{"compound": "SrMgZn2Ge2", "space_group": "P-3m1", "method": "DFT-PBEsol", "C33 [GPa]": 59.17, "C44 [GPa]": 31.52, "Hill-averaged Poisson ratio": 0.280, "polycrystalline longitudinal sound velocity [km/s]": 4.205, "polycrystalline shear wave velocity [km/s]": 2.324, "Debye temperature from elastic wave velocities [K]": 283.2}
{"compound": "Zr5Ti2N7", "space_group": "R-3m", "method": "DFT-PBEsol", "C33 [GPa]": 450.7, "C44 [GPa]": 200.9, "Hill-averaged Poisson ratio": 0.245}
{"compound": "Ag4TeSe5", "space_group": "I4/m", "method": "DFT-PBEsol", "C33 [GPa]": 157.2, "C44 [GPa]": 15.49, "Hill-averaged Poisson ratio": 0.359, "polycrystalline longitudinal sound velocity [km/s]": 3.873, "polycrystalline shear wave velocity [km/s]": 1.818, "Debye temperature from elastic wave velocities [K]": 221.3}
{"compound": "IrCu3", "space_group": "P6_3/mmc", "method": "DFT-PBEsol", "C33 [GPa]": 355.9, "C44 [GPa]": 41.31, "Hill-averaged Poisson ratio": 0.413, "polycrystalline longitudinal sound velocity [km/s]": 4.488, "polycrystalline shear wave velocity [km/s]": 1.725, "Debye temperature from elastic wave velocities [K]": 253.6}
{"compound": "Hf3N", "space_group": "R-3c", "method": "DFT-PBEsol", "C33 [GPa]": 265.8, "C44 [GPa]": 95.73, "Hill-averaged Poisson ratio": 0.272, "polycrystalline longitudinal sound velocity [km/s]": 4.516, "polycrystalline shear wave velocity [km/s]": 2.527, "Debye temperature from elastic wave velocities [K]": 326.2}
{"compound": "LaScP", "space_group": "I4/mmm", "method": "DFT-PBEsol", "C33 [GPa]": 121.1, "C44 [GPa]": 22.77, "Hill-averaged Poisson ratio": 0.322}
{"compound": "Rb2MgSnTe4", "space_group": "I-42m", "method": "DFT-PBEsol", "C33 [GPa]": 46.52, "C44 [GPa]": 8.99, "highest phonon frequency at q = 0 for the cell used in the calculation [cm⁻¹]": 246.8, "Hill-averaged Poisson ratio": 0.258, "polycrystalline longitudinal sound velocity [km/s]": 2.548, "polycrystalline shear wave velocity [km/s]": 1.455}
{"compound": "Ag7Cu3", "space_group": "P4mm", "method": "DFT-PBEsol", "C33 [GPa]": 146.9, "C44 [GPa]": 68.66, "Hill-averaged Poisson ratio": 0.362, "polycrystalline longitudinal sound velocity [km/s]": 4.185, "polycrystalline shear wave velocity [km/s]": 1.948, "Debye temperature from elastic wave velocities [K]": 264.4}